Simulation summary

| formula | space group | case | functional | calculated band gap [eV] | experiment |
|---|---|---|---|---|---|
| CoRuMo₂Ta₄ | No. 166 | under biaxial strain of +2% in the (0001) plane | DFT-PBE | 0.00 | - |
| magnesium phosphide (Mg₃P₂) | No. 164 | under biaxial strain of +1% in the (0001) plane | PBE+D3 | 1.17 | unstrained Mg3P2 (Ia-3): band gap 1.6 eV (approximate value) |